Simulation summary

the reaction Ru(CH2CHCHCH2)(PhEt)* → Ru(cyclo[C(CHCH3)CHCHCHCHCH])(CH2CHCHCH2)* + H* on Ru(0001) precovered with 0.6 PhEt per nm² (1.59 nm² cell, PhEt: ethylbenzene) was studied in rev-vdW-DF2 (remark: the barrier may be far too high, as the path may not begin at the reactant's lowest pose), where its magnitude of the transition state's imaginary frequency (rigid slab) equals 829 cm-1, its net Bader charge on the adsorbate in the transition state equals -0.62 e and its zero-point correction to the forward barrier equals -0.14 eV.